Calculated properties

elemental silicon, interstitial carbon neighboring interstitial carbon
functional: r2SCAN meta-GGA
complex binding energy ((Cᵢ-Cᵢ)⁰ formed from Cᵢ⁰ + Cᵢ⁰, > 0 is attractive): 3.03 eV